First-principles data

## C₁₀H₈MnN₆O₄S₂ (space group P1̄, No. 2)
r²SCAN+rVV10 and HSE06 results
highest polar longitudinal frequency: 3233 cm-1

## WSeS (space group P6̄m2, No. 187)
r²SCAN+rVV10 results
rms displacement along one axis at 298 K (W): 0.063 Å
rms displacement along one axis at 298 K (Se): 0.072 Å
rms displacement along one axis at 298 K (S): 0.074 Å

## Ba₂BO₃Br (space group P3̄m1, No. 164)
DFT (r2SCAN) results
formation energy: -3.0 eV per atom

## KZnBH₄Cl₂ (space group P2₁/m, No. 11)
DFT (r2SCAN) results
remark: has imaginary modes; without LO-TO splitting
highest zone-center phonon frequency: 2560 cm⁻¹

## C40 TaSi2 (space group P6222), Si 2p3/2 core level
hybrid DFT (HSE06) results
binding energy from the Fermi level: 99.42 eV

## HgAg₂GeTe₂S₂ (space group Fmm2, No. 42)
r²SCAN + spin-orbit coupling results
remark: The undoped crystal's own electrons and holes change the coefficient by 10 μV/K or more up to 10¹⁹ per cm³ at 300 K, up to 10²⁰ at 600 K and up to 10²⁰ at 900 K, and the second set's often at heavier doping and lower temperature too. Those values, of which some even have their sign reversed, hang on the overlap, and on giving electrons and holes the same relaxation time. r2SCAN can close a real gap. HSE06 gives these bands a gap of 0.43 eV
undoped carriers of each sign (300 K): 2.7e+18 per cm³
undoped carriers of each sign (600 K): 1.2e+19 per cm³
undoped carriers of each sign (900 K): 3.3e+19 per cm³

## Ga₃O₇As (space group R3m, No. 160), temperature: 300 K
DFT (r2SCAN) results
lattice thermal conductivity (a): 4.8 W/(m K)
lattice thermal conductivity (b): 4.8 W/(m K)
lattice thermal conductivity (c): 5.1 W/(m K)

## Pb₂FeC₆N₆ (space group P3̄, No. 147)
r²SCAN+rVV10 and r²SCAN results
electron Frohlich coupling: 4.89
electron polaron binding: 149 meV
mean longitudinal polar phonon: 28 meV

## NiGeO₃ (space group Pmma, No. 51)
r²SCAN+U and HSE06 results
remark: has imaginary modes
electronic permittivity: 3.72
refractive index: 1.93
birefringence: 0.068
reflectance below the gap: 0.101
electronic polarisability: 6.28 Å³ per formula unit
highest polar longitudinal frequency: 877 cm-1

## Co₂CaBa₂O₆ (space group R3̄m, No. 166)
r²SCAN+U results
volume: 17 Å³ per atom

## Zn₂Ba₂As₂O (space group C2/m, No. 12), temperature: 300 K
DFT (r2SCAN) results
cubic forces at classical thermal displacements percent of harmonic: 23
four phonon percent of heat carrying phonons scattering: 10
tunnelling percent of conductivity: 5

## ordered ZnGeAs₁.₅P₀.₅ (space group C2, No. 5)
DFT (r2SCAN) results
mean on site force constant (Zn): 110 N/m
mean on site force constant (Ge): 193 N/m
mean on site force constant (As): 175 N/m
mean on site force constant (P): 184 N/m

## spinel Cr₂HgS₄, temperature: 600 K
DFT (r2SCAN) results
cubic forces at classical thermal displacements percent of harmonic: 24
four phonon percent of heat carrying phonons scattering: 15
tunnelling percent of conductivity: 12

## PtFe₂Ba₃O₉ (space group P6₃mc, No. 186), temperature: 300 K
r²SCAN+U results
frequency below which heat is carried (50%): 56 cm-1
frequency below which heat is carried (90%): 180 cm-1

## Mo₂MgO₇ (space group P2₁, No. 4)
DFT (r2SCAN) results
refractive indices for light polarised (at θ = 59° from z and φ = 180° from x): 1.685
refractive indices for light polarised (along b): 1.697
refractive indices for light polarised (at θ = 31° from z and φ = 0° from x): 1.797

## ordered Mg₀.₅Zn₀.₅Se (space group Pmn2₁, No. 31), holes in the valence band
HSE06 + spin-orbit coupling results
Seebeck coefficient at 900 K (doping 1e+18 per cm³): 688 μV/K
Seebeck coefficient at 900 K (doping 1e+19 per cm³): 490 μV/K
Seebeck coefficient at 900 K (doping 1e+20 per cm³): 296 μV/K
Seebeck coefficient at 900 K (doping 1e+21 per cm³): 128 μV/K